Computed values

PBEsol ΔSCF on r2SCAN+rVV10 geometries run on bare Si(100), with buckled dimers (p(2×2)), surface Si atom (bonded to 3 Si, and to N of the adsorbate; 0.4 Å below the adsorbate-free surface's top heavy atom; one of 3 alike) beside reacted Sn(NMe2)4 (split into C6H18N3Sn (on Si) and C2H6N (on Si)), coverage 0.85 per nm² (remark: its lab check passed, but had no case like this; other products may be lower) finished: Si 2p3/2 BE (vs. E_vac of the adsorbate-free surface, one-point calibration to experiment) = 104.90 eV, Si 2p3/2 relative binding energy (substrate line set to zero) = 0.56 eV
r2SCAN ΔSCF on r2SCAN+rVV10 geometries run on am-SiO2 with a surface OH concentration of 4.1 per nm², Si atom (in a molecule with no bond to the surface; bonded to 2 H and 2 N) of intact adsorbed SiH2(NEt2)2, areal coverage of 0.69 per square nanometer (remark: its lab check passed, but had no case like this; one small patch, and a learned potential made the glass; the surface is metastable, as it has a lower form) finished: Si 2p3/2 BE (vs. E_vac of the adsorbate-free surface, one-point calibration to experiment) = 106.30 eV, Si 2p3/2 relative binding energy (substrate line set to zero) = -2.55 eV, Si 2p3/2 CLS in the initial-state approximation, relative to the substrate peak = -2.03 eV, final-state term of ΔEB(Si 2p3/2) relative to the substrate peak = -0.52 eV